crystal, symmetry, case, functional, remark, Zr 3d XPS chemical shift relative to the defect-free host [eV]
monoclinic ZrO2, P21/c, "Al_Zr-Al_Zr complex, charge 0, atom: Zr with 6 O at 2.00 to 2.26 Å, 3.6 Å from the defect", PBEsol ΔSCF on r²SCAN geometries, "such values missed their lab check, which had only other elements", 0.01